{"compound": "a 6-layer stack of MoS2 in AbA BcB CaC AbA CaC AbA stacking", "system": "sites lettered from the bottom, anions in capitals", "method": "r²SCAN+rVV10", "remark": "not checked against measurements", "projected weight of the lowest-energy conduction band state on layer 5 from the bottom [%]": 0.00, "projected weight of the lowest-energy conduction band state on layer 6 from the bottom [%]": 0.00}